DFT results

Crystal & Symmetry & Case & Theory & Surface energy per unit area [J/m^2] \\
\hline
Ni$_2$ScZn & P4/mmm & (110) facet, 8.8 Å slab & MACE-MPA-0 (machine-learned potential) & 1.17 \\